DFT results

Within DFT-r2SCAN, Ca4ZnSe5 (R-3m) is found to have a volume of 24.6 Å³ per atom.

Ge4Si3C (R3m) (-3% biaxial strain in the (11-20) plane) was studied in GFN1-xTB (tight binding), where its volume equals 20.1 Å³ per atom.

Within DFT-PBEsol, Cu5Zn2Ga (I4/mmm) (ε_[110] = +2.4%, uniaxial) is found to have a volume of 12.2 Å³ per atom.

V4WC4P (R-3m) was studied in DFT-HSE06, where its volume equals 9.9 Å³ per atom.